compound, symmetry, system, method, remark, result
rhombohedral ordered BaSe₀.₅Te₀.₅, "R3̄m, #166", "(112̄0)-oriented surface, film 14.3 angstroms in thickness", hybrid DFT (HSE06), -, mean distance to the nearest neighbour 3.268 Å; distance between the film's outermost nuclei 12.30 Å; shortest distance between two atoms 3.175 Å
trigonal Ba-Ag-In compound Ba₂Ag₃In₆, "P31m, #157", "neutral In_Ba defect, supercell size: 33 atoms", DFT (r2SCAN), -, mean outward shift of the defect site's first shell of neighbours -0.025 Å; largest shift of a host atom 0.192 Å
orthorhombic magnesium mercury sulfide (MgHg₂S₃), "Cmc2₁, #36", "(100)-oriented surface, film 12.3 angstroms in thickness", hybrid DFT (HSE06), -, calculated band gap 2.3 eV
monoclinic La₈P₄S₃, "C2/m, #12", -, DFT (r2SCAN), -, density of states within about 0.4 eV of the Fermi level 0.541 states/eV per atom; shear modulus (Hill average) 40.82 GPa; Young's modulus (Hill average) 102.6 GPa; Poisson's ratio (Hill average) 0.257; longitudinal speed of sound in a polycrystal 4.904 km/s; transverse speed of sound in a polycrystal 2.805 km/s
tetragonal ordered Sn₀.₀₆₂₅Si₀.₄₃₇₅Ge₀.₅, "P4̄m2, #115", "Pb_Si defect (site 3 of 4), 1 of 14 replaced", DFT-PBEsol, -, substitution energy 0.9 eV
LiCaGaF6, P312, "(11-20) surface, 5.1 Å film", r²SCAN+D3(BJ)-ATM+SOC, -, surface energy 0.8 J/m2
monoclinic Cd₃Mg₃S₄Te₂, "Pm, #6", "neutral V_Mg defect (site 1 of 3), supercell size: 24 atoms, reference: pure elements", hybrid DFT (HSE06), doubtful: it includes the strain energy of another functional's geometry, formation energy 5.3 eV
orthorhombic ordered Si₀.₅Ge₀.₅, "Pmma, #51", "(001)-oriented surface, slab thickness 16.6 Å, H-passivated", HSEsol+SOC, -, calculated smallest direct gap 1.295 eV
BeCdSe2, Pmn21, "Au substituting for Be, 1 in 8", r²SCAN+D3(BJ)-ATM, -, substitution energy 2.7 eV
tetragonal RuCaAsF, "P4/nmm, #129", "(100)-oriented surface, film 8.1 angstroms in thickness", DFT-PBEsol, -, calculated band gap 0.0 eV
orthorhombic IrPTe, "Pbca, #61", "(001)-oriented surface, film 12.2 angstroms in thickness", hybrid DFT (HSE06), -, ionization potential 5.3 eV
β-GaS, -, "Pb_Ga defect, Pb doping level: 25%", DFT (LDA), -, calculated gap between filled and empty levels 0.000 eV